Task: estimate the PBEsol result for LaTe (Fm-3m) (on the lattice of LaSe).
Answer: density of states N(E) averaged over approximately EF ± 0.2 eV 0.531 states/eV per atom, average band velocity magnitude at EF 8.156 10⁵ m/s, C11 342.3 GPa, C12 25.70 GPa and C44 -1.17 GPa

Q: What does PBE give for NiAs-type nickel bismuthide (P63/mmc)?
A: The density of states N(E) averaged over approximately EF ± 0.2 eV is 0.655 states/eV per atom and the average band velocity magnitude at EF is 5.867 10⁵ m/s.

Q: What does PBE give for Eu2STe (P4/mmm) (+2% uniaxial strain along [001]) (remark: doubtful)?
A: The density of states N(E) averaged over approximately EF ± 0.2 eV is 0.652 states/eV per atom and the spin polarisation in the vicinity of the Fermi level is 85.07 %.

Task: estimate the PBEsol result for D03 TaW3.
Answer: density of states N(E) averaged over approximately EF ± 0.2 eV 0.388 states/eV per atom and average band velocity magnitude at EF 7.756 10⁵ m/s

Task: estimate the PBE result for monoclinic PdPt3Ge2Si2 (Pm).
Answer: density of states N(E) averaged over approximately EF ± 0.2 eV 0.279 states/eV per atom

Q: What does PBEsol give for monoclinic CoPtGeSi (P21)?
A: The density of states N(E) averaged over approximately EF ± 0.2 eV is 0.383 states/eV per atom.

Task: estimate the TPSS result for CeNi2SiGe (I4mm) (+3.38% shear strain between [001] and [110]).
Answer: density of states N(E) averaged over approximately EF ± 0.2 eV 1.247 states/eV per atom

Q: What does r2SCAN give for tetragonal Pb2SnNbO6 (P4/mmm) (at a pressure of 5 GPa)?
A: The density of states N(E) averaged over approximately EF ± 0.2 eV is 0.404 states/eV per atom.

Task: estimate the MS2 result for orthorhombic SnPt3S4 (Pmmm).
Answer: density of states N(E) averaged over approximately EF ± 0.2 eV 0.151 states/eV per atom

Task: estimate the r²SCAN+rVV10 result for rhombohedral SrZrPt2Bi2 (R3m) (+1.5% (0001) biaxial strain).
Answer: density of states N(E) averaged over approximately EF ± 0.2 eV 0.077 states/eV per atom

Task: estimate the PBE result for InWO3 (Pm-3m) (+0.75% uniaxial strain along [001]) (remark: doubtful).
Answer: density of states N(E) averaged over approximately EF ± 0.2 eV 0.240 states/eV per atom

Task: estimate the PBEsol result for MoSi2-type Hf2Cu (I4/mmm) (uniaxially strained by +2.4% along [001]).
Answer: density of states N(E) averaged over approximately EF ± 0.2 eV 0.494 states/eV per atom, average band velocity magnitude at EF 4.175 10⁵ m/s, elastic strain energy 3.302 meV atom⁻¹ and stress along the uniaxial loading direction (positive for tension) 2.570 GPa